With HSE06, we obtain for Ni at a substitutional site in silicon (charge -2, spin 1, about C3v symmetry, nucleus: Si with 4 Si at 2.33 to 2.36 Å, 3.75 Å from the atom with the most spin, mean of 3 alike) (remark: the isotropic part lacks core polarization) an isotropic HFCC of ²⁹Si of -10.4 MHz and an anisotropic HF interaction constant b for ²⁹Si (defined by A∥ = a + 2b) of -1.45 MHz.